Calculated properties

1. LiCuIn4As2S4 (space group Pmn21): DFT-HSE06 theoretical band gap 1.04 eV
2. PdSn (space group P63/mmc), (10-10) surface, 3.5 Å film: HISS theoretical band gap 0.00 eV [observed: bulk PdSn (B31, Pnma): band gap = 0 eV (a metal, no gap)]
3. Pd2GeO6 (space group C2/m, monoclinic), free-standing 2D crystal, 1 layer: r²SCAN+D3(BJ) theoretical band gap 1.93 eV
4. Cu2Sr3Ge3 (space group Cmcm, orthorhombic), (0 1 0) surface plane, 11.4 Å film: DFT-HSE06 theoretical band gap 0.00 eV
5. InY2N (space group Cmcm, orthorhombic), (0 0 1) surface plane, 12.0 Å film: DFT-HSE06 theoretical band gap 0.00 eV
6. Ca3Cu6As3Sb2P (space group P31m): DFT-HSE06 theoretical band gap 0.00 eV
7. cobalt distannide, film, in (100) orientation,, about 13 Å thick, with Sc for the outermost Sn: HSE12s theoretical band gap 0.00 eV
8. GaPt3, film, in (101) orientation,, about 9 Å thick, with Pd for the outermost Pt: DFT-PBEsol theoretical band gap 0.00 eV